| crystal | symmetry | system | theory | density of states within about 0.4 eV of the Fermi level [states/eV per atom] |
|---|---|---|---|---|
| Au₄InSnSb₂ | I4/mmm | - | HISS | 0.393 |
| V₆Mo₅Ir | Immm | neutral molybdenum-on-vanadium antisite (8-fold site), supercell of 24 atoms | r²SCAN | 0.545 |